First-principles data

* famatinite In0.25Ga0.75As, at a pressure of 6 GPa: MS2 calculated band gap E_g 1.0 eV; vs experimental value: In0.25Ga0.75As (alloy, F-43m): band gap 1.18 eV (film, strained on GaAs, optical measurement)